Calculated properties

Crystal	Space group	Theory	Magnetic moment [μB/atom]
alpha-GaO2H	Pnma, No. 62	vdW-DF3-opt2	0.00
In2TlRbTe4	P4/mcc, No. 124	r2SCAN+rVV10	0.00